According to GGA-PBEsol, LaYNb2O8 (C2) has an avg. distance from La to its 8 NNs of 2.455 Å and an avg. distance from Y to its 8 NNs of 2.371 Å.